Computed values

Formula & Symmetry & Case & Method & Remark & Result \\
\hline
SrCo$_{2}$SiGe & I4mm & keeping the SrRh$_{2}$SiGe lattice & DFT-PBEsol & - & mean distance to the nearest neighbour 2.501 Å; mean distance from the Co site to its 4 nearest neighbours 2.319 Å \\
Sc-Hf-Ag compound Sc$_{3}$HfAg$_{4}$ & I4/mmm & I4/mmm-ordered, unlike-pair fraction 50% & hybrid DFT (HSE06) & doubtful: it includes the strain energy of another functional's geometry & energy of formation -0.17 eV/atom \\
palladium ruthenium germanide (PdRu$_{5}$Ge$_{3}$) & Amm2 & keeping the PdPt$_{5}$Ge$_{3}$ lattice & hybrid DFT (HSE06) & - & density of states within about 0.2 eV of the Fermi level 0.387 states/eV per atom; spin polarisation near the Fermi level -13.76 %; largest spin moment on one atom 2.098 μB \\
Sc2AuAl & P4/mmm & on the lattice of Sc2AuIn & DFT (r2SCAN) & - & density of states within about 0.2 eV of the Fermi level 0.570 states/eV per atom; mean Fermi velocity 4.383 10⁵ m/s \\
Hf$_{4}$TiSSe$_{9}$ & Cm & - & B3PW91 & - & calculated smallest direct gap 1.326 eV \\
potassium barium iridium oxide (K$_{2}$BaIrO$_{4}$) & I$\bar{4}$m2 & ε$_{biax}$ = -1% in the (001) plane & optB88-vdW & - & net moment 0.00 μB/atom \\
magnesium copper gallium selenide (Mg$_{2}$CuGaSe$_{4}$) & Fmm2 & - & ωB97X & - & calculated band gap 6.79 eV \\
niobium phosphide (Nb$_{2}$P) & Pnma & - & AM05 & doubtful: it includes the strain energy of another functional's geometry & energy of formation -0.90 eV/atom \\